crystal; symmetry; functional; formation energy from the elements [eV per atom]
MgGa2GeN4; I-42m, tetragonal; r2SCAN; -0.7